First-principles data

| crystal | case | functional | result |
|---|---|---|---|
| transition state in the aqueous cleavage of the Zn-O bond of Zn(OH)(H2O)2-OZn(OH)(H2O)2 (a cluster model of an oxide of In, Ga, Zn or Sn, such as IGZO or ITO) by water (helped by NH3) | 3 further explicit waters, etchant at 1 mol/L, hydrolysis; at this point: Zn-O breaks | B3LYP-D4/C-PCM | Zn–O_LG distance (LG: leaving group) 2.583 Å; imaginary frequency magnitude 120 cm^-1 |
| product complex of the gas-phase ligand exchange MoO2(acac)2 + Zn(C2H5)2 → MoO2(C2H5)(acac) + Zn(C2H5)(acac) | singlet; acac: acetylacetonate | ωB97X-D3(BJ) | zinc–oxygen distance for the bond that the reaction forms 2.00 Å; Mayer bond order for the zinc–oxygen bond established in the course of the reaction 0.71 |
| third transition state in the aqueous cleavage of the Zn-O bond of Zn(OH)(H2O)2-OSn(OH)3 (a cluster model of an oxide of In, Ga, Zn or Sn, such as IGZO or ITO) by HF with H3O⁺ | 3 further explicit waters, etchant at 1 mol/L, its parts already together, a path on which the metal first binds the new group; at this point: Zn-O breaks | B3LYP-D4/C-PCM | Zn–O_LG distance (LG: leaving group) 2.862 Å; imaginary frequency magnitude 104 cm^-1 |
| second transition state in the aqueous cleavage of the Zn-O bond of Zn(OH)(H2O)2-OZn(OH)(H2O)2 (a cluster model of an oxide of In, Ga, Zn or Sn, such as IGZO or ITO) by HF2⁻ | 3 further explicit waters, etchant at 1 mol/L, a path on which the metal first binds the new group; at this point: Zn-F forms | B3LYP-D4/C-PCM | Zn–O_LG distance (LG: leaving group) 1.959 Å; imaginary frequency magnitude 105 cm^-1; Zn-F distance (forming bond) 2.431 Å; bond angle between the attacking and departing groups 87 deg |